DFT results

## In1 N2 Sc1 (No. 123), -3% biaxial strain in (001), no Poisson relaxation
GGA-PBEsol results
⟨d_NN⟩: 2.204 Å
minimum first-shell distance around N: 2.204 Å
longest N–X distance (X = first-shell neighbor): 2.300 Å

## Hf1 Pt1 Si1 (No. 216), +1.5% biaxial strain in (111), no Poisson relaxation
GGA-PBEsol results
⟨d_NN⟩: 2.624 Å
minimum first-shell distance around Si: 2.618 Å
longest Si–X distance (X = first-shell neighbor): 2.655 Å

## Ag1 Al1 Cu1 (No. 156), constrained to the PtCuAl lattice
GGA-PBEsol results
⟨d_NN⟩: 2.522 Å
average of the 12 shortest interatomic distances from the Ag site: 2.735 Å

## P1 Y1 (No. 225), constrained to the LaP lattice
GGA-PBEsol results
⟨d_NN⟩: 2.988 Å
average of the 6 shortest interatomic distances from the Y site: 2.988 Å

## Ge1 Si4 Sn1 (No. 119), +4.5% biaxial strain in (001), no Poisson relaxation
GGA-PBEsol results
⟨d_NN⟩: 2.490 Å
minimum first-shell distance around Sn: 2.616 Å
longest Sn–X distance (X = first-shell neighbor): 2.616 Å

## Ag1 Al5 Mo1 W1 (No. 123), constrained to the WMoCuAl5 lattice
GGA-PBEsol results
⟨d_NN⟩: 2.654 Å
average of the 12 shortest interatomic distances from the Ag site: 2.711 Å

## cristobalite-type BPO4, +1.5% biaxial strain in (001), no Poisson relaxation
r²SCAN results
⟨d_NN⟩: 1.476 Å
minimum first-shell distance around O: 1.466 Å

## Ag2 B2 C1 Y1 (No. 139), constrained to the YNi2B2C lattice
GGA-PBEsol results
⟨d_NN⟩: 1.807 Å
average of the 4 shortest interatomic distances from the Ag site: 2.130 Å

## beta-brass (CuZn) (Pm-3m), +2% biaxial strain in the (111) plane, other dimensions held
GGA-PBEsol results
⟨d_NN⟩: 2.519 Å
minimum first-shell distance around Cu: 2.519 Å
longest Cu–X distance (X = first-shell neighbor): 2.564 Å

## Cu1 Ti1 (No. 129), constrained to the TiAu lattice
GGA-PBEsol results
⟨d_NN⟩: 2.726 Å
average of the 14 shortest interatomic distances from the Cu site: 2.932 Å

## In3AlP4 (P3m1), on the lattice of Ga3AlP4
GGA-PBEsol results
⟨d_NN⟩: 2.338 Å
average of the 4 shortest interatomic distances from the In site: 2.387 Å

## α-quartz SiO2, +1% biaxial strain in (0001), no Poisson relaxation
GGA-PBEsol results
⟨d_NN⟩: 1.621 Å
minimum first-shell distance around O: 1.621 Å
longest O–X distance (X = first-shell neighbor): 1.624 Å

## Mg2 O4 Ti1 (No. 227), constrained to the Mg2SiO4 lattice
GGA-PBEsol results
⟨d_NN⟩: 1.852 Å
average of the 4 shortest interatomic distances from the Ti site: 1.796 Å

## Ag1 Mg1 Sn1 (No. 216), constrained to the MgCuSn lattice
GGA-PBEsol results
⟨d_NN⟩: 2.665 Å
average of the 8 shortest interatomic distances from the Ag site: 2.665 Å

## InGaN2 (I-42d), on the lattice of YGaN2
GGA-PBEsol results
⟨d_NN⟩: 2.059 Å
average of the 4 shortest interatomic distances from the In site: 2.251 Å

## F1 Rb1 (No. 225), constrained to the CsF lattice
GGA-PBEsol results
⟨d_NN⟩: 2.979 Å
average of the 6 shortest interatomic distances from the Rb site: 2.979 Å